r2SCAN+rVV10 gives C₈H₁₂N₆NiO₆ in P2₁/c a net magnetization of 0.00 μB per atom.
r2SCAN gives IrRhCr₂ in I4/mmm a net magnetization of 0.00 μB per atom.
r2SCAN+U gives PdCrF6 in P-1 a net magnetization of 0.00 μB per atom.
r2SCAN+rVV10 gives Nb₃FeSe₁₀ in Pm a net magnetization of 0.17 μB per atom.
r2SCAN predicts that Co₈LaP₅ in Pmmn has a net magnetization of 0.00 μB per atom.
r2SCAN predicts that CoCeH₅ in Cmcm has a net magnetization of 0.00 μB per atom.
r2SCAN+U+rVV10 predicts that CsNaMnBr4 in P21/m has a net magnetization of 0.00 μB per atom.
r2SCAN+U+rVV10 predicts that Ti₂Cs₃Br₉ in Cmc2₁ has a net magnetization of 0.14 μB per atom.
r2SCAN predicts that YbRuB4 in Pbam has a net magnetization of 0.00 μB per atom.
r2SCAN predicts that Ca6AgAl2 in Immm has a net magnetization of 0.01 μB per atom.
r2SCAN predicts that Ru₂SrRbO₈ in C2/m has a net magnetization of 0.25 μB per atom.
r2SCAN gives SrCeAlS4 in P21/m a net magnetization of 0.00 μB per atom.
r2SCAN predicts that Ru₂CoHfB in P4/mmm has a net magnetization of 0.00 μB per atom.
r2SCAN gives Ba5Mg2Zn in Pbam a net magnetization of 0.00 μB per atom.
r2SCAN gives Cs2KRuO4 in I-4 a net magnetization of 0.00 μB per atom.
r2SCAN+U+rVV10 gives VInBr₃ in Pnma a net magnetization of 0.00 μB per atom.
r2SCAN+rVV10 predicts that Ba2BiMnTe5 in Cmc21 has a net magnetization of 0.44 μB per atom.
r2SCAN+U predicts that TaNpRbO₆ in Imma has a net magnetization of 0.00 μB per atom.
r2SCAN+rVV10 predicts that MnScInSe3 in Cmcm has a net magnetization of 0.00 μB per atom.
r2SCAN gives ZnTiHf₂ in P4/mmm a net magnetization of 0.00 μB per atom.
r2SCAN predicts that TiYbSbO₆ in P312 has a net magnetization of 0.11 μB per atom.
r2SCAN gives Mn₂Ce₃P₂N₃ in I4/mmm a net magnetization of 0.11 μB per atom.
r2SCAN+U gives NbCeBa₂O₆ in I4/m a net magnetization of 0.10 μB per atom.
r2SCAN predicts that Sr2CaGa in I-4 has a net magnetization of 0.12 μB per atom.
r2SCAN gives Ir₃NiCo₂ in Cmmm a net magnetization of 0.14 μB per atom.
r2SCAN gives IrNi₂ in Cmcm a net magnetization of 0.65 μB per atom.
r2SCAN+U predicts that UP₂O₇ in P1 has a net magnetization of 0.10 μB per atom.
r2SCAN+U gives NiTlCs₂OF₅ in I4mm a net magnetization of 0.00 μB per atom.
r2SCAN+U+rVV10 predicts that Mo₂KBr₁₁ in P1̄ has a net magnetization of 0.14 μB per atom.
r2SCAN+rVV10 predicts that KGdMgS3 in P21/m has a net magnetization of 0.00 μB per atom.
r2SCAN gives Pt₂Co in Cm a net magnetization of 0.96 μB per atom.
r2SCAN gives SrCa3Ru4O12 in Pm a net magnetization of 0.40 μB per atom.